reaction Mo(CH2CHCH2)Cp(CO)2* → Mo(CH2CHCH)Cp(CO)2* + H* on Mo(110) precovered with 9.1 CO per nm², 1.75 nm² cell | harmonic transition-state theory on RPBE//rev-vdW-DF2 (remark: any barrier to entering the layer is left out; may be too fast, as any rise to the separated fragments isn't counted) | decadic logarithm of the reactive sticking coefficient at 300 °C in the absence of blocking by the layer: -22.7